In₂TeSe (P-3m1)
functional: HSE12s
calculated E_gap: 0.95 eV

ZrPtNi₃Pd intermetallic (Cm), Cm-ordered, unlike-pair fraction 33%
functional: HSE
calculated E_gap: 0.00 eV

Sb₂S₇ (P-1), biaxially strained by -3% in the (001) plane
functional: r2SCAN+D3(BJ)
V/N: 25.2 Å3/atom

TaTiW₄ intermetallic (C2/m), [010] axis strained uniaxially by +1.6%
functional: r²SCAN
distance from titanium to the furthest atom in its first coordination sphere: 2.801 Å
mean lateral strain ε_lat: -0.499 %

BaVO₃ (barium vanadium oxide) (Pm-3m)
functional: LAK
remark: doubtful
highest spin magnetic moment among all atomic sites: 1.065 Bohr magnetons

C8H26Al2N4 (P-1)
functional: HSE06+D3
calculated E_gap: 5.00 eV

GaAl₅As₆ (gallium aluminum arsenide) (Pmm2), biaxially strained by -1.2% in the (001) plane
functional: GGA-PBEsol
softest optical mode frequency at q = 0 (negative if unstable): 57.78 1/cm
relative permittivity ε_r (electronic contribution, averaged over directions): 10.11
direction-averaged n(0): 3.180

C12H6N2O2S (P21/c), at 4 GPa
functional: r2SCAN+D3(BJ)
CBM effective mass: 3.49 m_0